Computed values

[r2SCAN meta-GGA] CaYPd4In2 in P-6m2, (10-10) surface, ending in half a plane of In over CaPd2: electron work function = 3.74 eV
[r2SCAN meta-GGA] (111) Heusler SnCrRu2 surface, terminated by a half-occupied layer of Ru over Cr: electron work function = 4.24 eV
[r2SCAN meta-GGA] Ba2InGa4Al3 in P-4m2, (100) surface, ending in BaInGa2Al over BaGa2Al2: electron work function = 3.55 eV
[r2SCAN+rVV10] (110) Sn2Cd2Sb3P surface in C2, no. 5, terminated by Sb over Sn: electron work function = 4.87 eV
[r2SCAN+rVV10] (001) PuSbTe surface in P4/nmm, no. 129, terminated by Te over Pu: electron work function = 4.88 eV
[r2SCAN+rVV10] (100) antiperovskite PbSr3O surface, terminated by a half-occupied layer of Sr2O over SrPb: electron work function = 1.98 eV
[r2SCAN meta-GGA] (100) perovskite-type Rh3SmB surface, terminated by SmRh over Rh2B: electron work function = 3.59 eV
[r2SCAN meta-GGA] strontium iridium carbide (Sr3Ir2C) in C2/c, no. 15, (131) facet, terminated by Sr (out of Sr3Ir2C) over Sr2Ir2C (out of Sr3Ir2C) and Sr3Ir2C: electron work function = 2.59 eV
[r2SCAN meta-GGA] terbium iridium silicide (TbIrSi3) in I4mm, no. 107, (001) facet, terminated by Ir over 2 Si: electron work function = 4.62 eV
[r2SCAN meta-GGA] GdAg2Si2 in I4/mmm, (101) surface, ending in half a plane of Gd over Ag: electron work function = 2.79 eV
[r2SCAN+rVV10] (0001) MoW3Te2Se4S2 surface in P3m1, no. 156, terminated by S over W, S, Se and W: electron work function = 4.89 eV
[r2SCAN meta-GGA] Ca2LaCu6 intermetallic in P6/mmm, no. 191, (10-10) facet, terminated by CaCu2 over LaCu2: electron work function = 3.33 eV
[r2SCAN meta-GGA] lanthanum cobalt boride (LaCo2B2) in I4/mmm, no. 139, (101) facet, terminated by a half-occupied layer of La over Co: electron work function = 2.60 eV
[r2SCAN meta-GGA] Ta4MoFe intermetallic in P4/mmm, no. 123, (103) facet, terminated by Ta4MoFe over Ta4MoFe: electron work function = 4.69 eV
[r2SCAN meta-GGA] niobium oxide (NbO2) in I41/amd, no. 141, (101) facet, terminated by O over NbO: electron work function = 4.09 eV
[r2SCAN meta-GGA] La2Sc2O5 in Imma, (110) surface, ending in half a plane of ScO over LaO: electron work function = 2.86 eV
[r2SCAN+rVV10] UH12C8O6 in P-1, (011) surface, ending in H over C and 2 H: electron work function = 4.55 eV
[r2SCAN meta-GGA] yttrium aluminum antimonide (Y5Al2Sb) in I4/mcm, no. 140, (110) facet, terminated by a half-occupied layer of Y over Y2Sb2: electron work function = 2.95 eV
[r2SCAN meta-GGA] Y4Rh9Ge5 in R-3m, (10-14) surface, ending in half a plane of Y over Y and RhGe: electron work function = 3.85 eV
[r2SCAN meta-GGA] YPtSn intermetallic in P-62m, no. 189, (11-21) facet, terminated by 2 Pt over 2 Y: electron work function = 3.62 eV
[r2SCAN meta-GGA] Sr2AgZn7 intermetallic in P-4m2, no. 115, (001) facet, terminated by Zn over AgZn: electron work function = 4.04 eV
[r2SCAN meta-GGA] Mo3Cr2MnB4 in Amm2, (010) surface, ending in half a plane of B over MoMnB2: electron work function = 5.13 eV
[r2SCAN meta-GGA] La3Ga2Sn3 in Cmcm, (111) surface, ending in La over La and Ga: electron work function = 2.87 eV
[r2SCAN meta-GGA] platinum germanide (Pt3Ge) in C2/m, no. 12, (11-1) facet, terminated by Pt over PtGe: electron work function = 5.24 eV